Formula	Space group	System	Functional	Remark	Result
Ta2NbCN2	Cm, No. 8	neutral nitrogen vacancy (VN) (next to 4 Nb and 2 Ta), 36-atom simulation cell	r2SCAN+SOC	-	density of states within about 0.4 eV of the Fermi level 0.399 states/eV per atom
In6PAs5	R3	-	HSE	-	computed band gap 0.6 eV
Y4PtGa12	Im-3m, No. 229	silicon substitutional on gallium (SiGa) (12-fold site), 1 of 24 replaced	GGA-PBEsol	doubtful	substitution energy 0.4 eV
In4P2AsSb	P3m1	(11-20) surface, 8.6 Å film	r²SCAN	-	ionization energy 5.2 eV